Relaxed structures from a DFT study of V on Si's site at the C core of the 30° Shockley partial in SiC (F-43m)

They can include metastable forms and reference structures, such as a clean host or a free molecule. Learned potentials proposed many of the starting structures, and made any amorphous part.

The defect in the dipole's cell (C288Si287V, charge +1), relaxed in r2SCAN:
576
Lattice="16.4965 -15.1155 0.7512 15.6266 15.1155 -0.6638 0 0 12.3218" pbc="T T T"
C 9.611 7.228 -0.272
Si 20.343 5.347 -0.167
C 20.323 7.227 -0.172
Si 11.412 7.857 -0.188
Si 22.093 7.859 -0.228
C 11.425 9.748 -0.168
C 16.856 2.198 -0.053
Si 13.29 2.827 -0.086
Si 18.621 2.831 -0.079
C 13.228 4.711 -0.14
C 18.574 4.715 -0.124
Si 15.012 5.34 -0.12
C 14.989 7.225 -0.132
Si 16.77 7.851 -0.128
C 16.772 9.738 -0.104
Si 13.222 10.372 -0.108
Si 18.549 10.361 -0.123
C 18.568 12.248 -0.072
Si 16.94 0.312 0.033
C 13.268 12.262 -0.038
Si 15.067 12.898 -0.019
C 9.984 -0.371 0.138
Si 11.679 0.295 0.052
C 13.502 -2.835 0.171
Si 9.994 -2.265 0.241
Si 20.633 -2.187 0.179
C 22.52 -5.335 0.317
C 24.322 -2.762 0.333
Si 8.253 -4.817 0.369
Si 24.315 -4.681 0.387
C 8.274 -2.993 0.365
C 6.463 -5.39 0.454
Si 4.703 -2.24 0.55
Si 26.15 -2.173 0.652
C 4.734 -0.339 0.659
Si 3.043 0.315 0.74
C 31.683 -0.321 0.841
Si 29.927 0.318 0.895
C 3.236 2.209 0.904
C 26.304 -0.286 0.953
Si 5.049 2.828 0.974
C 5.098 4.714 1.05
Si 26.523 2.895 1.136
C 26.545 4.767 1.169
Si 6.898 5.315 1.198
Si 8.712 7.874 1.242
C 7.372 -0.499 1.269
C 24.752 2.348 1.256
C 10.533 4.699 1.332
Si 22.995 5.388 1.287
C 22.984 7.257 1.295
C 8.838 2.113 1.358
Si 10.602 2.809 1.399
Si 21.274 2.846 1.401
C 15.907 4.712 1.428
C 21.237 4.729 1.365
Si 12.326 5.338 1.385
Si 17.682 5.34 1.417
C 12.308 7.226 1.366
C 17.66 7.224 1.407
Si 14.098 7.854 1.406
Si 19.435 7.85 1.379
C 14.107 9.743 1.432
C 19.431 9.732 1.399
Si 15.894 10.37 1.447
C 23.089 -0.31 1.491
C 14.187 2.196 1.478
C 19.517 2.206 1.466
Si 15.959 2.827 1.476
C 15.934 12.26 1.508
Si 17.718 12.894 1.496
C 12.53 -0.325 1.629
C 17.846 -0.317 1.586
Si 9.02 0.236 1.61
Si 14.287 0.309 1.589
Si 19.602 0.321 1.552
Si 24.728 0.529 1.591
C 14.401 -12.902 1.691
Si 16.182 -12.271 1.669
C 16.23 -10.381 1.728
Si 18.013 -9.752 1.738
Si 16.22 -4.718 1.739
C 16.173 -2.833 1.691
Si 12.614 -2.212 1.713
Si 17.944 -2.202 1.685
Si 12.689 -9.736 1.779
C 12.69 -7.855 1.798
C 18.031 -7.863 1.763
Si 14.464 -7.23 1.766
Si 19.816 -7.236 1.797
C 14.446 -5.346 1.755
C 19.811 -5.346 1.78
Si 10.889 -4.739 1.821
Si 21.597 -4.711 1.828
C 10.858 -2.856 1.79
C 21.557 -2.823 1.763
Si 7.359 -2.308 1.848
Si 23.335 -2.158 1.785
C 23.419 -7.893 1.913
Si 9.136 -7.248 1.898
C 9.125 -5.378 1.912
C 25.221 -5.333 1.963
Si 5.576 -4.766 2.01
C 5.59 -2.891 2.038
Si 27.027 -4.725 2.112
Si 5.795 0.267 2.115
C 27.066 -2.834 2.187
Si 28.884 -2.215 2.262
C 2.189 -0.325 2.274
Si 0.44 0.315 2.324
C 29.03 -0.321 2.413
Si 27.296 0.325 2.503
C 5.995 2.153 2.49
C 27.378 2.226 2.645
Si 25.661 5.386 2.732
Si 7.819 2.743 2.789
Si 23.891 2.948 2.825
C 7.817 4.659 2.763
C 23.877 4.801 2.815
Si 9.613 5.323 2.844
C 9.61 7.227 2.808
C 22.165 2.225 2.941
C 13.225 4.708 2.942
Si 20.345 5.349 2.913
C 14.99 7.225 2.949
C 20.325 7.231 2.908
Si 11.407 7.857 2.893
Si 22.095 7.867 2.852
C 11.421 9.751 2.913
Si 22.225 0.333 3.041
C 11.499 2.183 2.981
C 16.859 2.199 3.028
Si 13.281 2.821 3
Si 18.623 2.832 3.001
C 18.576 4.716 2.956
Si 15.009 5.338 2.961
Si 16.772 7.853 2.953
C 16.779 9.741 2.976
Si 13.218 10.373 2.974
Si 18.559 10.367 2.957
C 13.26 12.264 3.045
C 18.601 12.26 3.006
C 15.194 -0.319 3.134
C 20.487 -0.31 3.119
Si 11.597 0.298 3.147
Si 16.949 0.313 3.113
Si 15.057 12.898 3.063
C 17.06 -12.903 3.196
Si 18.852 -12.273 3.208
C 18.854 -2.831 3.25
Si 15.274 -2.205 3.22
C 9.803 -0.354 3.24
Si 13.527 -12.264 3.251
C 13.566 -10.374 3.303
C 18.905 -10.383 3.278
Si 20.696 -9.758 3.335
Si 15.344 -9.747 3.279
C 15.354 -7.859 3.301
Si 17.133 -7.232 3.3
C 11.786 -5.357 3.346
C 17.12 -5.345 3.288
Si 13.553 -4.723 3.297
Si 18.901 -4.717 3.303
C 13.512 -2.839 3.252
Si 9.95 -2.23 3.327
Si 20.63 -2.193 3.264
C 10.032 -7.864 3.411
C 20.721 -7.865 3.35
Si 11.802 -7.235 3.352
Si 22.515 -7.239 3.429
C 22.523 -5.332 3.394
C 24.332 -2.751 3.409
C 6.456 -5.373 3.535
Si 8.218 -4.739 3.456
Si 24.319 -4.677 3.466
C 8.181 -2.818 3.457
Si 4.766 -2.244 3.624
Si 26.18 -2.185 3.73
C 4.948 -0.347 3.713
Si 3.144 0.303 3.803
C 31.655 -0.322 3.927
C 26.42 -0.318 4.045
Si 29.905 0.319 3.985
Si 24.774 0.528 3.956
C 3.262 2.199 3.98
Si 5.069 2.814 4.041
C 5.104 4.71 4.123
Si 26.537 2.903 4.221
C 24.782 2.343 4.342
C 26.55 4.772 4.25
Si 6.904 5.322 4.263
Si 8.71 7.876 4.32
C 8.756 2.125 4.424
C 10.52 4.692 4.412
C 21.235 4.73 4.445
Si 22.993 5.391 4.373
C 12.304 7.222 4.445
C 22.983 7.258 4.376
C 19.514 2.206 4.547
Si 10.56 2.798 4.479
Si 21.27 2.847 4.485
C 15.907 4.711 4.509
Si 12.316 5.332 4.464
Si 17.682 5.34 4.497
C 17.659 7.223 4.488
Si 19.433 7.849 4.46
Si 14.095 7.851 4.486
C 14.107 9.741 4.51
C 19.429 9.729 4.483
Si 15.894 10.369 4.525
C 23.198 -0.273 4.596
Si 19.591 0.321 4.642
C 14.188 2.195 4.558
Si 15.959 2.826 4.556
C 15.935 12.26 4.582
Si 17.721 12.895 4.566
Si 16.177 -12.269 4.749
C 12.536 -0.327 4.679
C 17.838 -0.317 4.671
Si 14.289 0.309 4.652
C 14.394 -12.901 4.771
C 16.228 -10.379 4.808
Si 18.012 -9.748 4.819
C 18.031 -7.859 4.842
Si 14.464 -7.229 4.848
C 14.446 -5.344 4.839
Si 16.219 -4.718 4.822
C 10.858 -2.858 4.848
C 16.172 -2.832 4.775
C 21.575 -2.81 4.842
Si 12.613 -2.214 4.782
Si 17.941 -2.202 4.768
Si 8.931 0.257 4.837
Si 12.692 -9.733 4.861
C 12.691 -7.852 4.882
Si 19.818 -7.231 4.877
C 19.815 -5.34 4.86
Si 10.89 -4.739 4.889
Si 21.604 -4.703 4.907
Si 23.364 -2.14 4.872
C 23.417 -7.887 4.993
Si 9.136 -7.25 4.959
C 9.126 -5.382 4.958
C 25.219 -5.331 5.044
Si 5.573 -4.77 5.101
Si 7.336 -2.298 5.106
Si 27.025 -4.725 5.197
C 5.577 -2.9 5.15
C 27.061 -2.834 5.281
Si 28.877 -2.209 5.35
C 2.201 -0.322 5.317
Si 0.447 0.316 5.379
Si 5.72 0.289 5.364
C 29.006 -0.315 5.516
Si 27.25 0.337 5.603
C 5.955 2.18 5.595
C 7.34 -0.488 5.686
C 27.377 2.231 5.73
C 7.807 4.675 5.843
Si 25.656 5.389 5.812
Si 7.789 2.766 5.867
Si 23.897 2.907 5.894
C 23.881 4.78 5.89
Si 9.607 5.327 5.921
C 9.609 7.23 5.887
Si 22.093 7.86 5.933
C 22.162 2.226 6.016
C 13.225 4.711 6.021
C 18.574 4.714 6.038
Si 15.008 5.339 6.04
Si 20.343 5.347 5.994
C 14.988 7.224 6.029
C 20.323 7.226 5.989
Si 11.407 7.856 5.972
Si 16.769 7.851 6.033
C 11.424 9.748 5.992
Si 18.549 10.361 6.037
Si 22.259 0.344 6.104
C 11.499 2.187 6.054
C 16.856 2.197 6.109
Si 13.277 2.827 6.075
Si 18.621 2.831 6.083
C 16.772 9.737 6.057
Si 13.221 10.372 6.053
C 18.568 12.248 6.088
C 13.268 12.262 6.123
Si 15.066 12.898 6.141
C 15.176 -0.318 6.218
C 20.504 -0.304 6.183
Si 11.67 0.302 6.212
Si 16.939 0.312 6.195
C 17.061 -12.903 6.27
Si 13.525 -12.265 6.334
Si 18.854 -12.273 6.279
C 13.501 -2.833 6.334
C 18.858 -2.829 6.328
Si 15.267 -2.204 6.302
Si 20.634 -2.187 6.339
C 9.975 -0.358 6.293
C 13.567 -10.375 6.384
C 18.905 -10.383 6.352
Si 20.698 -9.762 6.407
Si 15.344 -9.747 6.359
C 15.355 -7.859 6.382
C 20.721 -7.866 6.429
Si 11.797 -7.23 6.433
Si 17.134 -7.232 6.38
C 11.776 -5.347 6.429
C 17.122 -5.345 6.368
Si 13.548 -4.719 6.379
Si 18.903 -4.715 6.383
Si 9.988 -2.251 6.399
C 10.023 -7.851 6.492
Si 22.513 -7.236 6.505
C 22.52 -5.331 6.476
Si 8.253 -4.815 6.53
Si 24.315 -4.679 6.547
C 8.273 -2.993 6.526
C 24.322 -2.76 6.494
C 6.463 -5.39 6.614
Si 4.704 -2.236 6.707
Si 26.15 -2.172 6.813
C 4.732 -0.336 6.815
Si 3.043 0.318 6.899
C 31.682 -0.321 7.001
C 26.304 -0.285 7.114
Si 29.927 0.318 7.055
C 3.231 2.212 7.066
Si 5.044 2.826 7.118
C 5.094 4.717 7.21
Si 26.523 2.895 7.297
C 26.545 4.767 7.33
Si 6.896 5.332 7.334
C 7.366 -0.499 7.424
C 24.752 2.349 7.417
Si 22.996 5.389 7.448
Si 8.709 7.878 7.399
C 8.781 2.151 7.49
C 10.526 4.704 7.49
C 21.237 4.729 7.526
Si 12.318 5.338 7.543
C 12.306 7.226 7.526
C 22.984 7.257 7.457
Si 19.434 7.85 7.54
C 14.181 2.196 7.638
C 19.518 2.205 7.627
Si 10.567 2.816 7.551
Si 15.956 2.827 7.637
Si 21.274 2.846 7.562
C 15.906 4.711 7.589
Si 17.681 5.34 7.578
C 17.659 7.224 7.568
Si 14.096 7.853 7.566
C 14.106 9.742 7.593
C 19.431 9.732 7.56
Si 15.893 10.37 7.608
C 17.847 -0.317 7.747
C 23.089 -0.309 7.652
Si 8.994 0.274 7.743
Si 19.603 0.321 7.713
C 15.933 12.26 7.669
Si 17.718 12.893 7.655
Si 16.179 -12.27 7.826
Si 17.944 -2.202 7.846
C 12.523 -0.32 7.791
Si 14.283 0.311 7.75
Si 24.728 0.53 7.752
C 14.399 -12.902 7.85
C 16.229 -10.38 7.888
Si 18.012 -9.751 7.897
Si 12.69 -9.736 7.94
C 18.03 -7.862 7.922
Si 14.464 -7.23 7.926
C 14.446 -5.346 7.916
C 19.811 -5.345 7.94
Si 16.22 -4.718 7.9
C 16.174 -2.833 7.852
C 21.558 -2.822 7.924
Si 12.61 -2.208 7.875
Si 23.335 -2.158 7.945
C 12.691 -7.855 7.959
Si 19.816 -7.234 7.956
Si 10.887 -4.732 7.984
Si 21.597 -4.709 7.987
C 10.852 -2.843 7.954
Si 7.357 -2.304 8.005
C 23.414 -7.88 8.074
Si 9.136 -7.247 8.059
C 9.124 -5.376 8.073
C 25.221 -5.33 8.124
Si 5.576 -4.765 8.169
C 5.589 -2.891 8.197
Si 27.027 -4.724 8.272
C 27.066 -2.833 8.348
Si 5.792 0.27 8.267
Si 28.884 -2.215 8.422
C 2.186 -0.326 8.432
Si 0.437 0.315 8.483
C 29.03 -0.321 8.574
Si 27.297 0.325 8.663
C 5.976 2.156 8.653
C 27.378 2.226 8.806
Si 7.777 2.779 8.911
C 7.808 4.677 8.914
Si 25.661 5.386 8.893
Si 23.892 2.949 8.986
C 23.877 4.801 8.976
Si 9.61 5.329 8.997
C 9.608 7.23 8.969
Si 22.095 7.868 9.013
C 11.481 2.189 9.137
C 22.165 2.225 9.102
C 13.224 4.709 9.101
C 18.576 4.716 9.117
Si 15.009 5.338 9.121
Si 20.345 5.35 9.074
C 14.99 7.225 9.109
C 20.325 7.232 9.069
Si 11.407 7.858 9.052
Si 16.772 7.853 9.113
C 16.778 9.741 9.137
C 11.421 9.752 9.074
Si 13.218 10.373 9.135
Si 18.558 10.366 9.117
Si 22.226 0.333 9.202
C 16.859 2.198 9.187
Si 13.276 2.824 9.157
Si 18.623 2.832 9.161
C 13.26 12.264 9.206
C 18.599 12.259 9.167
Si 15.057 12.898 9.223
C 15.193 -0.32 9.293
C 20.488 -0.31 9.281
Si 11.589 0.307 9.307
Si 16.948 0.313 9.273
C 17.052 -12.903 9.355
Si 13.527 -12.265 9.411
Si 18.839 -12.271 9.358
C 18.9 -10.381 9.437
Si 15.344 -9.748 9.439
C 17.121 -5.345 9.449
C 13.512 -2.838 9.411
C 18.855 -2.831 9.411
Si 15.274 -2.205 9.381
Si 20.63 -2.193 9.426
C 9.78 -0.32 9.401
C 13.567 -10.375 9.463
Si 20.69 -9.756 9.486
C 15.354 -7.86 9.462
C 20.719 -7.863 9.511
Si 11.802 -7.235 9.512
Si 17.134 -7.232 9.46
C 11.786 -5.355 9.506
Si 13.553 -4.723 9.457
Si 18.901 -4.717 9.464
Si 9.941 -2.216 9.489
C 10.032 -7.864 9.572
Si 22.511 -7.233 9.584
C 22.522 -5.328 9.557
Si 8.218 -4.736 9.617
Si 24.318 -4.676 9.626
C 8.178 -2.811 9.619
C 24.332 -2.75 9.571
C 6.456 -5.371 9.696
Si 4.764 -2.249 9.781
Si 26.18 -2.184 9.891
C 4.942 -0.352 9.867
Si 3.135 0.301 9.959
C 31.654 -0.322 10.088
Si 29.905 0.318 10.146
Si 24.775 0.528 10.118
C 3.238 2.198 10.131
C 26.421 -0.318 10.207
Si 5.032 2.815 10.17
C 5.094 4.709 10.28
Si 26.537 2.903 10.382
C 26.551 4.772 10.411
Si 6.886 5.327 10.398
C 24.782 2.343 10.503
Si 22.994 5.391 10.534
C 22.983 7.259 10.536
Si 8.709 7.875 10.48
C 8.753 2.159 10.585
Si 21.27 2.847 10.645
C 10.526 4.701 10.571
C 21.235 4.73 10.606
Si 12.326 5.338 10.623
C 12.306 7.225 10.606
C 17.659 7.224 10.649
Si 19.434 7.849 10.621
Si 14.098 7.853 10.646
C 19.429 9.73 10.644
C 14.187 2.196 10.714
C 19.514 2.206 10.707
Si 10.592 2.821 10.651
Si 15.96 2.827 10.715
C 15.907 4.711 10.668
Si 17.682 5.34 10.657
C 14.108 9.742 10.671
Si 15.894 10.37 10.686
C 15.935 12.26 10.743
Si 17.721 12.894 10.727
C 12.534 -0.327 10.836
C 17.838 -0.317 10.831
C 23.198 -0.273 10.757
Si 14.289 0.309 10.81
Si 19.591 0.321 10.803
C 14.393 -12.901 10.933
Si 16.175 -12.269 10.91
C 16.172 -2.833 10.935
Si 12.613 -2.214 10.94
Si 17.941 -2.202 10.929
C 16.227 -10.379 10.97
Si 12.693 -9.733 11.021
Si 18.011 -9.748 10.979
C 12.692 -7.853 11.042
C 18.031 -7.859 11.004
Si 14.465 -7.229 11.008
Si 19.817 -7.232 11.038
C 14.446 -5.345 10.999
C 19.815 -5.341 11.021
Si 10.889 -4.739 11.047
Si 16.22 -4.718 10.982
C 10.856 -2.855 11.004
C 21.575 -2.809 11.005
Si 23.364 -2.14 11.033
Si 8.931 0.239 11.033
Si 9.136 -7.25 11.12
C 9.126 -5.381 11.118
Si 21.603 -4.703 11.069
C 23.413 -7.886 11.154
C 25.219 -5.332 11.206
Si 5.573 -4.77 11.262
C 5.577 -2.897 11.312
Si 7.336 -2.301 11.269
Si 27.025 -4.726 11.358
C 27.061 -2.835 11.442
Si 28.877 -2.209 11.511
C 2.201 -0.323 11.479
Si 0.446 0.315 11.541
Si 5.698 0.267 11.514
C 29.006 -0.315 11.678
C 5.891 2.162 11.718
Si 27.25 0.337 11.764
C 7.334 -0.478 11.869
C 27.378 2.231 11.892
C 7.818 4.677 11.984
Si 25.656 5.388 11.972
V 7.768 2.722 12.07
Si 23.897 2.907 12.055
C 23.881 4.78 12.051
Si 9.633 5.328 12.086
C 11.512 2.184 12.213
C 22.161 2.226 12.177
C 20.504 -0.304 12.344
Si 22.259 0.344 12.265
C 17.06 -12.904 12.433
Si 18.851 -12.274 12.439
C 15.177 -0.319 12.376
Si 13.526 -12.265 12.496
C 13.567 -10.375 12.545
C 18.905 -10.384 12.514
Si 15.344 -9.748 12.521
C 15.355 -7.86 12.543
Si 17.134 -7.232 12.542
C 17.122 -5.345 12.529
Si 13.548 -4.721 12.538
Si 18.902 -4.716 12.544
C 18.858 -2.829 12.489
Si 15.268 -2.205 12.461
Si 20.695 -9.763 12.568
C 20.721 -7.869 12.591
Si 11.798 -7.231 12.593
C 11.777 -5.35 12.587
C 10.023 -7.852 12.652
Si 22.512 -7.24 12.668
